At the ωB97X-D3(BJ) level, the association complex formed by WBr5 and Al(C2H5)3 in the gas phase before they exchange ligands to yield W(C2H5)Br4 and Al(C2H5)2Br (spin doublet) shows a scissile W–Br bond distance of 2.49 angstrom, a W-Br Mayer bond order (bond broken by the reaction) of 0.88, a scissile Al–C bond distance of 1.97 angstrom, an Al-C Mayer bond order (bond broken by the reaction) of 1.02, a W–C distance (bond formed in the reaction) of 4.16 angstrom and a Mayer bond order for the tungsten–carbon bond established in the course of the reaction of 0.00.